Computed values

NbBO₄ in I4₁/a by r2SCAN meta-GGA → shear modulus 138 GPa, Young's modulus 359 GPa